Calculated properties

Task: estimate the r2SCAN meta-GGA result for Mg2S3SeZn2 (space group P3m1) (in the Cd2Zn2S3Se lattice).
Answer: average nearest-neighbor distance 2.435 Å and ⟨dNN⟩ (Mg site, 4-fold coordination) 2.522 Å

Task: estimate the r²SCAN+D3(BJ) result for Cd2Cl7K3 (space group I4/mmm).
Answer: minimum optical phonon frequency ω_min at the Γ point (imaginary modes negative) 13.69 cm⁻¹, average ε∞ 2.772, orientationally averaged refractive index in the long-wavelength limit 1.665 and optical birefringence (extraordinary minus ordinary) -0.017